Relaxed structures from a DFT study of Ru on Si's site at the Frank partial of interstitial type in Si (Fd-3m)

They can include metastable forms and reference structures, such as a clean host or a free molecule. Learned potentials proposed many of the starting structures, and made any amorphous part.

The defect in the dipole's cell (RuSi623), relaxed in r2SCAN:
624
Lattice="20.0514 -20.3168 -0.0005 20.2121 20.3168 -0.0013 0 0 15.3992" pbc="T T T"
Si 25.357 -12.39 0.02
Si 18.65 -9.76 0.018
Si 14.118 -9.167 0.003
Si 20.897 -9.01 0.039
Si 14.134 -6.775 0.042
Si 25.561 6.787 0.041
Si 18.796 9.021 0.039
Si 25.58 9.179 0.002
Si 21.045 9.771 0.017
Si 14.334 12.403 0.02
Si 25.372 -10.047 0.059
Si 27.655 -9.516 0.103
Si 27.652 -7.134 0.119
Si 20.92 -6.659 0.079
Si 29.916 -6.552 0.131
Si 23.199 -5.969 0.1
Si 16.367 -5.902 0.068
Si 23.242 -3.593 0.14
Si 16.381 -3.521 0.118
Si 11.8 -2.815 0.12
Si 18.659 -2.739 0.129
Si 21.034 2.75 0.128
Si 27.894 2.825 0.118
Si 23.312 3.531 0.117
Si 16.45 3.605 0.14
Si 23.326 5.912 0.066
Si 16.493 5.981 0.1
Si 9.775 6.564 0.132
Si 18.772 6.67 0.079
Si 12.039 7.146 0.119
Si 12.035 9.528 0.103
Si 14.319 10.059 0.058
Si 29.935 -4.154 0.176
Si 25.528 -2.884 0.167
Si 18.709 -0.366 0.192
Si 20.984 0.378 0.192
Si 14.164 2.894 0.168
Si 9.757 4.166 0.177
Si 25.519 -0.462 0.279
Si 14.175 0.47 0.28
Si 11.914 -0.297 0.425
Si 27.778 0.307 0.424
Si 8.301 -1.34 1.472
Si 31.391 1.352 1.47
Si 6.014 -1.136 1.597
Si 33.678 1.148 1.595
Si 19.749 -19.145 1.749
Si 35.846 -1.944 1.737
Si 33.737 -1.113 1.653
Si 5.955 1.126 1.655
Si 3.846 1.957 1.738
Si 37.814 1.981 1.73
Si 22.089 18.35 1.731
Si 19.943 19.16 1.748
Si 17.561 -15.994 1.835
Si 6.386 -4.768 1.84
Si 8.504 -3.636 1.839
Si 31.189 3.648 1.837
Si 33.307 4.781 1.838
Si 22.131 16.008 1.834
Si 24.118 -16.06 1.868
Si 19.756 -15.203 1.852
Si 13.08 -13.21 1.866
Si 26.441 -13.25 1.944
Si 19.753 -12.872 1.896
Si 15.263 -12.234 1.887
Si 21.987 -12.143 1.919
Si 15.274 -9.877 1.926
Si 10.81 -9.577 1.891
Si 17.5 -9.019 1.949
Si 10.856 -7.198 1.888
Si 33.329 -4.729 1.896
Si 35.625 -4.244 1.868
Si 6.362 4.741 1.898
Si 28.839 7.21 1.885
Si 22.193 9.031 1.945
Si 28.887 9.589 1.89
Si 24.422 9.888 1.923
Si 17.704 12.156 1.918
Si 24.43 12.246 1.886
Si 19.938 12.885 1.896
Si 26.613 13.222 1.865
Si 13.249 13.262 1.944
Si 19.936 15.216 1.852
Si 28.737 -10.437 2.032
Si 22.009 -9.808 1.961
Si 24.284 -9.18 1.986
Si 30.998 -7.488 2.041
Si 24.305 -6.817 2.022
Si 17.518 -6.659 1.991
Si 26.585 -6.198 2.047
Si 12.978 -6.036 1.972
Si 19.779 -5.882 2.008
Si 12.967 -3.598 2.036
Si 19.811 -3.518 2.05
Si 24.466 2.749 2.049
Si 19.881 3.53 2.049
Si 26.727 3.608 2.034
Si 19.914 5.894 2.007
Si 26.717 6.046 1.969
Si 13.106 6.21 2.047
Si 22.176 6.669 1.987
Si 15.386 6.829 2.021
Si 8.693 7.5 2.042
Si 15.407 9.192 1.985
Si 17.683 9.82 1.96
Si 10.952 10.449 2.032
Si 26.622 -3.791 2.083
Si 28.9 -3.146 2.135
Si 22.099 -2.787 2.068
Si 15.228 -2.741 2.052
Si 22.123 -0.41 2.124
Si 17.569 0.421 2.125
Si 17.593 2.798 2.068
Si 10.791 3.157 2.136
Si 13.07 3.801 2.083
Si 15.304 -0.344 2.179
Si 24.39 0.352 2.176
Si 28.815 -0.707 2.424
Si 10.878 0.718 2.425
Si 8.827 -0.07 3.334
Si 30.865 0.082 3.333
Si 5.037 -1.926 3.544
Si 34.654 1.939 3.542
Si 32.537 -1.584 3.573
Si 2.882 -1.157 3.646
Si 36.809 1.172 3.645
Si 7.155 1.596 3.575
Si 20.76 -18.339 3.679
Si 36.845 -1.141 3.661
Si 2.846 1.157 3.662
Si 18.931 18.356 3.677
Si 20.831 -15.996 3.774
Si 23.048 -15.261 3.796
Si 16.466 -15.228 3.765
Si 16.43 -12.906 3.809
Si 23.078 -12.948 3.841
Si 18.643 -12.101 3.824
Si 11.956 -10.235 3.818
Si 9.707 -6.543 3.802
Si 5.182 -4.216 3.755
Si 9.727 -4.152 3.787
Si 32.246 -3.87 3.818
Si 7.445 3.882 3.819
Si 29.966 4.164 3.786
Si 34.51 4.229 3.754
Si 29.986 6.555 3.8
Si 32.121 7.718 3.794
Si 27.739 10.247 3.815
Si 21.05 12.112 3.825
Si 27.784 12.612 3.794
Si 23.262 12.92 3.807
Si 16.613 12.96 3.84
Si 23.226 15.242 3.765
Si 16.643 15.274 3.796
Si 18.86 16.013 3.773
Si 25.357 -12.39 3.87
Si 25.368 -10.047 3.909
Si 18.654 -9.764 3.875
Si 14.118 -9.167 3.853
Si 20.896 -9.009 3.887
Si 14.135 -6.776 3.894
Si 20.92 -6.659 3.929
Si 23.198 -5.97 3.95
Si 16.37 -5.907 3.922
Si 23.326 5.912 3.916
Si 16.493 5.981 3.95
Si 18.772 6.67 3.928
Si 25.561 6.786 3.891
Si 18.796 9.021 3.888
Si 25.579 9.179 3.851
Si 21.045 9.771 3.867
Si 14.319 10.059 3.908
Si 14.334 12.402 3.87
Si 27.653 -9.517 3.954
Si 27.65 -7.134 3.969
Si 29.915 -6.552 3.981
Si 29.934 -4.155 4.026
Si 23.242 -3.594 3.99
Si 16.383 -3.524 3.972
Si 25.528 -2.884 4.017
Si 11.799 -2.814 3.97
Si 18.659 -2.739 3.979
Si 18.708 -0.367 4.042
Si 20.984 0.377 4.042
Si 21.034 2.75 3.978
Si 27.894 2.825 3.968
Si 14.164 2.895 4.017
Si 23.312 3.531 3.967
Si 16.45 3.605 3.99
Si 9.757 4.166 4.026
Si 9.775 6.564 3.982
Si 12.039 7.146 3.969
Si 12.035 9.528 3.953
Si 25.518 -0.462 4.129
Si 14.174 0.473 4.13
Si 11.914 -0.296 4.275
Si 27.778 0.307 4.274
Si 8.301 -1.34 5.322
Si 31.391 1.351 5.32
Si 6.014 -1.135 5.447
Si 33.678 1.148 5.446
Si 33.737 -1.113 5.503
Si 5.955 1.126 5.505
Si 19.749 -19.145 5.599
Si 35.846 -1.944 5.586
Si 3.846 1.958 5.588
Si 37.815 1.982 5.58
Si 22.089 18.35 5.581
Si 19.943 19.16 5.598
Si 24.118 -16.059 5.718
Si 17.562 -15.993 5.685
Si 19.754 -15.197 5.705
Si 13.079 -13.211 5.715
Si 19.751 -12.86 5.748
Si 15.26 -12.235 5.737
Si 10.807 -9.576 5.74
Si 10.856 -7.197 5.737
Si 6.386 -4.768 5.689
Si 33.329 -4.729 5.746
Si 35.624 -4.244 5.717
Si 8.504 -3.636 5.689
Si 31.188 3.647 5.688
Si 6.362 4.741 5.747
Si 33.306 4.78 5.688
Si 28.838 7.21 5.735
Si 28.886 9.589 5.739
Si 24.43 12.246 5.735
Si 19.938 12.885 5.746
Si 26.613 13.222 5.715
Si 19.936 15.216 5.702
Si 22.131 16.008 5.684
Si 26.441 -13.249 5.794
Si 21.987 -12.145 5.768
Si 15.273 -9.88 5.782
Si 21.996 -9.812 5.81
Si 24.278 -9.181 5.838
Si 17.518 -9.037 5.831
Si 12.977 -6.034 5.821
Si 26.717 6.045 5.819
Si 22.176 6.669 5.837
Si 22.193 9.031 5.795
Si 15.407 9.192 5.835
Si 17.683 9.82 5.81
Si 24.422 9.888 5.773
Si 17.704 12.156 5.768
Si 13.249 13.262 5.794
Si 28.737 -10.437 5.881
Si 30.997 -7.489 5.89
Si 24.301 -6.819 5.872
Si 17.526 -6.664 5.851
Si 26.582 -6.201 5.898
Si 19.779 -5.881 5.857
Si 26.621 -3.793 5.933
Si 12.967 -3.596 5.885
Si 19.811 -3.519 5.9
Si 22.098 -2.787 5.918
Si 15.227 -2.737 5.9
Si 24.466 2.748 5.899
Si 17.593 2.799 5.918
Si 19.881 3.53 5.899
Si 26.726 3.608 5.883
Si 13.069 3.802 5.933
Si 19.914 5.894 5.856
Si 13.106 6.21 5.897
Si 15.386 6.829 5.871
Si 8.693 7.5 5.891
Si 10.952 10.448 5.881
Si 28.899 -3.147 5.985
Si 22.123 -0.411 5.975
Si 15.303 -0.341 6.027
Si 17.569 0.422 5.975
Si 24.389 0.352 6.026
Si 10.791 3.158 5.986
Si 28.814 -0.708 6.273
Si 10.878 0.719 6.275
Si 8.827 -0.069 7.184
Si 30.864 0.081 7.182
Si 5.037 -1.926 7.394
Si 32.536 -1.585 7.423
Si 7.155 1.597 7.424
Si 34.655 1.941 7.392
Si 20.76 -18.339 7.528
Si 2.882 -1.157 7.496
Si 36.845 -1.142 7.51
Si 2.846 1.157 7.512
Si 36.809 1.172 7.494
Si 18.931 18.355 7.527
Si 20.831 -15.996 7.623
Si 23.048 -15.26 7.646
Si 16.469 -15.225 7.615
Si 5.182 -4.216 7.605
Si 9.727 -4.152 7.637
Si 29.965 4.164 7.635
Si 34.511 4.232 7.603
Si 32.122 7.718 7.644
Si 27.784 12.612 7.644
Si 23.226 15.242 7.614
Si 16.643 15.274 7.645
Si 18.86 16.013 7.623
Si 16.43 -12.897 7.658
Si 23.076 -12.946 7.691
Si 25.356 -12.391 7.72
Si 18.639 -12.046 7.675
Si 11.953 -10.234 7.666
Ru 18.642 -9.753 7.719
Si 14.112 -9.166 7.702
Si 20.854 -9.026 7.738
Si 14.134 -6.774 7.742
Si 9.707 -6.542 7.652
Si 32.246 -3.871 7.667
Si 7.445 3.883 7.669
Si 29.987 6.555 7.65
Si 25.561 6.787 7.741
Si 18.796 9.021 7.738
Si 25.579 9.179 7.701
Si 21.045 9.771 7.717
Si 27.74 10.247 7.665
Si 21.05 12.112 7.675
Si 14.334 12.402 7.719
Si 23.262 12.92 7.657
Si 16.613 12.96 7.69
Si 25.367 -10.048 7.758
Si 27.652 -9.517 7.803
Si 27.65 -7.135 7.819
Si 20.905 -6.664 7.779
Si 29.914 -6.553 7.831
Si 23.194 -5.977 7.8
Si 16.368 -5.898 7.768
Si 23.238 -3.597 7.84
Si 16.38 -3.52 7.818
Si 11.799 -2.814 7.82
Si 18.658 -2.739 7.829
Si 21.034 2.75 7.828
Si 27.893 2.824 7.818
Si 23.312 3.531 7.817
Si 16.45 3.605 7.84
Si 23.326 5.912 7.766
Si 16.493 5.981 7.799
Si 9.775 6.564 7.832
Si 18.772 6.67 7.778
Si 12.039 7.146 7.819
Si 12.035 9.528 7.802
Si 14.319 10.059 7.758
Si 29.934 -4.155 7.875
Si 25.526 -2.888 7.867
Si 18.708 -0.367 7.892
Si 20.984 0.378 7.892
Si 14.164 2.895 7.867
Si 9.757 4.166 7.876
Si 25.517 -0.464 7.979
Si 14.174 0.473 7.98
Si 11.914 -0.296 8.125
Si 27.777 0.305 8.123
Si 8.301 -1.339 9.172
Si 31.39 1.351 9.169
Si 6.014 -1.135 9.297
Si 33.678 1.149 9.295
Si 19.749 -19.145 9.448
Si 35.846 -1.944 9.436
Si 33.737 -1.113 9.352
Si 5.955 1.126 9.354
Si 3.846 1.958 9.437
Si 37.815 1.983 9.429
Si 22.089 18.35 9.43
Si 19.943 19.16 9.447
Si 17.561 -15.992 9.534
Si 19.753 -15.193 9.548
Si 6.386 -4.768 9.539
Si 8.504 -3.636 9.539
Si 31.189 3.647 9.536
Si 33.306 4.781 9.537
Si 22.131 16.009 9.534
Si 24.118 -16.059 9.568
Si 13.079 -13.211 9.566
Si 26.441 -13.249 9.644
Si 19.751 -12.855 9.596
Si 15.26 -12.235 9.586
Si 21.987 -12.143 9.619
Si 15.273 -9.882 9.614
Si 10.808 -9.576 9.59
Si 17.517 -9.034 9.613
Si 10.856 -7.197 9.587
Si 33.329 -4.729 9.596
Si 35.624 -4.244 9.567
Si 6.362 4.742 9.597
Si 28.839 7.21 9.585
Si 22.193 9.031 9.645
Si 28.886 9.589 9.589
Si 24.422 9.888 9.623
Si 17.704 12.156 9.618
Si 24.43 12.246 9.585
Si 19.938 12.885 9.596
Si 26.613 13.222 9.565
Si 13.249 13.262 9.644
Si 19.936 15.216 9.552
Si 28.737 -10.437 9.731
Si 21.998 -9.81 9.66
Si 24.28 -9.181 9.685
Si 30.997 -7.489 9.74
Si 24.301 -6.819 9.721
Si 17.523 -6.662 9.68
Si 26.583 -6.2 9.747
Si 12.977 -6.034 9.669
Si 19.778 -5.881 9.708
Si 12.967 -3.596 9.735
Si 19.811 -3.519 9.749
Si 24.466 2.748 9.748
Si 19.881 3.53 9.749
Si 26.726 3.608 9.733
Si 19.913 5.894 9.706
Si 26.717 6.045 9.669
Si 13.106 6.21 9.747
Si 22.176 6.669 9.687
Si 15.386 6.829 9.721
Si 8.693 7.5 9.741
Si 15.407 9.193 9.685
Si 17.683 9.82 9.66
Si 10.952 10.448 9.731
Si 26.621 -3.792 9.782
Si 28.899 -3.147 9.835
Si 22.098 -2.787 9.768
Si 15.227 -2.737 9.75
Si 22.123 -0.411 9.824
Si 17.569 0.422 9.824
Si 17.593 2.799 9.767
Si 10.791 3.158 9.836
Si 13.069 3.802 9.783
Si 15.303 -0.341 9.877
Si 24.389 0.352 9.876
Si 28.814 -0.708 10.123
Si 10.878 0.719 10.125
Si 8.827 -0.069 11.034
Si 30.865 0.081 11.032
Si 5.037 -1.926 11.243
Si 34.654 1.94 11.242
Si 32.537 -1.584 11.272
Si 2.882 -1.156 11.346
Si 36.809 1.173 11.343
Si 7.155 1.597 11.274
Si 20.76 -18.337 11.376
Si 36.845 -1.141 11.359
Si 2.845 1.158 11.361
Si 18.931 18.356 11.376
Si 20.83 -15.993 11.47
Si 23.048 -15.26 11.496
Si 16.466 -15.228 11.465
Si 16.43 -12.906 11.507
Si 23.078 -12.947 11.54
Si 18.642 -12.1 11.527
Si 11.957 -10.235 11.513
Si 9.707 -6.543 11.502
Si 5.182 -4.216 11.455
Si 9.727 -4.152 11.487
Si 32.246 -3.87 11.517
Si 7.445 3.883 11.519
Si 29.966 4.164 11.485
Si 34.51 4.229 11.453
Si 29.987 6.555 11.5
Si 32.121 7.718 11.494
Si 27.74 10.248 11.515
Si 21.05 12.112 11.524
Si 27.784 12.612 11.494
Si 23.262 12.92 11.506
Si 16.613 12.96 11.54
Si 23.226 15.242 11.464
Si 16.643 15.274 11.495
Si 18.86 16.013 11.472
Si 25.357 -12.39 11.57
Si 25.37 -10.047 11.608
Si 18.654 -9.763 11.559
Si 14.12 -9.166 11.551
Si 20.896 -9.009 11.589
Si 14.135 -6.775 11.59
Si 20.919 -6.659 11.628
Si 23.198 -5.97 11.65
Si 16.369 -5.903 11.615
Si 23.326 5.912 11.615
Si 16.493 5.981 11.649
Si 18.772 6.67 11.628
Si 25.561 6.787 11.59
Si 18.796 9.022 11.588
Si 25.579 9.179 11.551
Si 21.045 9.771 11.567
Si 14.32 10.059 11.608
Si 14.334 12.402 11.569
Si 27.655 -9.516 11.652
Si 27.651 -7.134 11.668
Si 29.915 -6.552 11.68
Si 29.934 -4.155 11.725
Si 23.242 -3.594 11.689
Si 16.382 -3.521 11.666
Si 25.528 -2.884 11.717
Si 11.799 -2.814 11.669
Si 18.659 -2.738 11.678
Si 18.708 -0.366 11.742
Si 20.984 0.378 11.741
Si 21.034 2.75 11.677
Si 27.894 2.825 11.668
Si 14.164 2.895 11.718
Si 23.312 3.531 11.667
Si 16.45 3.605 11.69
Si 9.757 4.166 11.726
Si 9.775 6.564 11.681
Si 12.039 7.146 11.669
Si 12.035 9.528 11.652
Si 25.518 -0.462 11.828
Si 14.174 0.473 11.83
Si 11.914 -0.296 11.975
Si 27.778 0.307 11.973
Si 8.301 -1.34 13.022
Si 31.39 1.352 13.019
Si 6.014 -1.136 13.146
Si 33.678 1.148 13.145
Si 33.737 -1.113 13.202
Si 5.955 1.126 13.204
Si 19.749 -19.144 13.297
Si 35.846 -1.943 13.285
Si 3.846 1.957 13.287
Si 37.814 1.981 13.279
Si 22.089 18.35 13.28
Si 19.943 19.161 13.296
Si 24.118 -16.06 13.418
Si 17.561 -15.994 13.384
Si 19.756 -15.202 13.403
Si 13.08 -13.209 13.415
Si 19.753 -12.871 13.447
Si 15.263 -12.233 13.436
Si 10.811 -9.576 13.439
Si 10.856 -7.197 13.436
Si 6.386 -4.768 13.389
Si 33.329 -4.729 13.445
Si 35.625 -4.243 13.417
Si 8.504 -3.636 13.389
Si 31.189 3.648 13.387
Si 6.362 4.742 13.447
Si 33.307 4.781 13.387
Si 28.839 7.21 13.435
Si 28.888 9.589 13.438
Si 24.43 12.246 13.435
Si 19.938 12.885 13.446
Si 26.613 13.222 13.414
Si 19.936 15.216 13.402
Si 22.13 16.008 13.383
Si 26.441 -13.249 13.494
Si 21.987 -12.143 13.468
Si 15.274 -9.876 13.472
Si 22.009 -9.808 13.51
Si 24.284 -9.18 13.535
Si 17.501 -9.018 13.493
Si 17.518 -6.658 13.536
Si 12.978 -6.035 13.519
Si 26.717 6.046 13.518
Si 22.176 6.669 13.536
Si 22.193 9.031 13.495
Si 15.407 9.192 13.535
Si 17.683 9.82 13.51
Si 24.422 9.888 13.473
Si 17.704 12.156 13.468
Si 13.25 13.262 13.493
Si 28.738 -10.437 13.581
Si 30.998 -7.488 13.59
Si 24.305 -6.817 13.571
Si 26.585 -6.198 13.597
Si 19.779 -5.882 13.557
Si 26.622 -3.79 13.632
Si 12.967 -3.598 13.584
Si 19.811 -3.518 13.599
Si 22.099 -2.787 13.617
Si 15.227 -2.739 13.599
Si 24.467 2.749 13.598
Si 17.593 2.798 13.617
Si 19.881 3.53 13.598
Si 26.727 3.608 13.583
Si 13.069 3.801 13.633
Si 19.914 5.894 13.556
Si 13.106 6.21 13.597
Si 15.386 6.829 13.571
Si 8.693 7.5 13.591
Si 10.953 10.449 13.581
Si 28.901 -3.146 13.685
Si 22.124 -0.41 13.674
Si 15.303 -0.342 13.726
Si 17.569 0.422 13.674
Si 24.39 0.353 13.726
Si 10.791 3.158 13.686
Si 28.815 -0.707 13.973
Si 10.878 0.718 13.975
Si 8.827 -0.07 14.884
Si 30.865 0.082 14.882
Si 5.037 -1.927 15.093
Si 32.537 -1.584 15.122
Si 7.155 1.596 15.124
Si 34.654 1.94 15.092
Si 20.761 -18.342 15.227
Si 2.883 -1.158 15.195
Si 36.845 -1.142 15.21
Si 2.847 1.155 15.212
Si 36.809 1.171 15.193
Si 18.931 18.357 15.226
Si 20.833 -16 15.322
Si 23.048 -15.261 15.346
Si 16.466 -15.228 15.315
Si 5.182 -4.216 15.305
Si 9.727 -4.152 15.337
Si 29.966 4.164 15.335
Si 34.51 4.229 15.303
Si 29.987 6.555 15.35
Si 32.122 7.717 15.344
Si 27.785 12.612 15.344
Si 23.226 15.242 15.314
Si 16.643 15.275 15.345
Si 18.86 16.014 15.322
Si 16.43 -12.907 15.357
Si 23.077 -12.947 15.39
Si 18.643 -12.099 15.375
Si 11.956 -10.235 15.366
Si 9.708 -6.543 15.352
Si 32.247 -3.87 15.367
Si 7.444 3.882 15.368
Si 27.741 10.248 15.364
Si 21.05 12.112 15.374
Si 23.262 12.92 15.356
Si 16.614 12.961 15.39
